According to rVV10, W3VS6Se2 [P3m1, #156] has a lowest optical phonon frequency at Γ (imaginary shown as negative) of 15.97 cm⁻¹. At the SevenNet-0 (machine-learned potential) level, FeCo2Ru5 intermetallic [Cmmm, #65] (remark: not the ground state; doubtful: it relaxed to a cell whose proportions differ from the given one's by over 8%) shows a lowest optical phonon frequency at Γ (imaginary shown as negative) of -46.20 cm⁻¹. According to PET-OMat-S (machine-learned potential), SiNiGe [Pnma, #62] has a lowest optical phonon frequency at Γ (imaginary shown as negative) of 80.48 cm⁻¹. At the GGA-PBEsol level, Cd3Zn8 intermetallic [C2/m, #12] shows a lowest optical phonon frequency at Γ (imaginary shown as negative) of 32.66 cm⁻¹.